DFT results

[MS2] TiSnTe4 (I-4), In substituting for Sn, 1 in 5: computed widest gap near the Fermi level = 0.249 eV, computed gap between filled and empty levels = 0.000 eV